Pr2ZrS5 in No. 62 by HSE06 (remark: 4f levels left out) => computed minimum direct band gap 1.81 eV
potassium perbromate (KBrO4) in No. 62 by r²SCAN => valence-band separation Ev1 − Ev2 0.00 eV
Sr2Ir3AuSb4 in P-4m2 by r²SCAN => heat of formation -0.6 eV/atom
La4PTe3 in No. 139 by r2SCAN+rVV10 => D(EF) 0.50 per eV per atom